DFT results

free-standing (100) slab of antipolar orthorhombic (Pbca) ZrO2 with 6 cation layers, indexing cell: 10.1 × 5.3 × 5.1 Å, adsorbate: O (as peroxide), coverage per face: 1 O per 27 Å² cell by r2SCAN+rVV10 (remark: the same calculation in HSE06 missed its lab check; the k-mesh can miss a band edge) → E_vac − E_VBM(bulk) averaged over both surfaces 7.81 eV
antipolar orthorhombic (Pbca) HfO2 with Mg on 3.12% of the cation sites and compensating vacancies on 1.56% of the O sites, clamped to the polar phase's (001) plane at +1% biaxial strain, in its own lowest orientation, one quasi-random Hf31MgO63 cell by r2SCAN+rVV10 → average QTAIM atomic charge of Mg 1.77 e, average QTAIM atomic charge of Hf 2.73 e, average QTAIM atomic charge of O -1.37 e
4H-SiC in P63mc, Hf on C's site, 4H polytype, hexagonal (h) C site, charge +2, Hf relaxed off the site, like an interstitial beside a vacancy, no free-carrier scattering, 1e20 defects/cm³ by HSE06 (partly with r2SCAN force constants) + T-matrix and Boltzmann transport (remark: the same calculation in r2SCAN missed its lab check on dopants that give free carriers; the defect's scattering is probably a little low; from a small supercell, whose images affect the defect strongly) → mode-averaged phonon-defect scattering rate at 2 THz with only the interatomic force constants (IFCs) perturbed 0.43 ns⁻¹, mode-averaged phonon-defect scattering rate at 3 THz with only the interatomic force constants (IFCs) perturbed 2.5 ns⁻¹, mode-averaged phonon-defect scattering rate at 4 THz with only the interatomic force constants (IFCs) perturbed 9.9 ns⁻¹, mode-averaged phonon-defect scattering rate at 6 THz with only the interatomic force constants (IFCs) perturbed 140 ns⁻¹, mode-averaged phonon-defect scattering rate at 8 THz with only the interatomic force constants (IFCs) perturbed 250 ns⁻¹, mode-averaged phonon-defect scattering rate at 12 THz with only the interatomic force constants (IFCs) perturbed 240 ns⁻¹
otherwise H-saturated Si(110), reaction SnH3* → SnH* + H2(g) (elimination from an adsorbed fragment; the group's H leaves with one of its own H atoms) at two bonded surface atoms (Si-SnH3 and Si-H), cell cross-section 1.25 nm² parallel to the surface by transition-state theory on RPBE//r2SCAN+rVV10 (remark: not checked against measurements; a higher saddle may lie on the way; the surface rearranged as it relaxed) → log₁₀ of the first-order rate constant for barrier crossing at 400 °C, in s⁻¹ 4.7, log₁₀ of the first-order rate constant for barrier crossing at 600 °C, in s⁻¹ 6.7, log₁₀ of the first-order rate constant for barrier crossing at 800 °C, in s⁻¹ 7.9, log₁₀ of the first-order rate constant for barrier crossing at 1000 °C, in s⁻¹ 8.8